formula & symmetry & method & modulus of rigidity [GPa] & tensile modulus [GPa] \\
\hline
MnCo2Ga4 & R-3m & r2SCAN & 69 & 179 \\
ordered Mg0.75Zn0.25Te & P-43m & r2SCAN & 16 & 41 \\
Zr2Te & Pnma & r2SCAN & 53 & 137 \\
La2Rh5B4 & Fmmm & r2SCAN & 91 & 234 \\
CsZnF4 & C2/c & r2SCAN & 19 & 48 \\
InZr7N8 & Fm-3m & r2SCAN & 138 & 349 \\
CIPS (CuInP2S6) & Cc & r2SCAN & 16 & 40 \\
Tl6SeS2 & P31m & r²SCAN+rVV10 & 10 & 26 \\
La4MgMo2O12 & P-1 & r²SCAN+U & 73 & 186 \\
CuMnVO4 & Cmcm & r²SCAN+U+rVV10 & 43 & 117 \\
chalcopyrite In0.5Ga0.5Sb & - & r2SCAN & 28 & 70 \\
Ca2PI & R-3m & r²SCAN+rVV10 & 25 & 62 \\
KFeAs2O7 & P-1 & r²SCAN+rVV10 & 31 & 76 \\
β-Mn2GeO4 & - & r2SCAN & 60 & 160 \\
PdSe & P63/mmc & r²SCAN+rVV10 & 8 & 25 \\
ScInS3 & C2/m & r2SCAN & 31 & 76 \\